Computed values

La5NiRe3O16 (space group P-1) by r²SCAN+U → magnitude of m<sub>s</sub>(Ni) with SOC 1.69 Bohr magnetons, net spin magnetic moment including spin–orbit interaction 0.06 μB per formula unit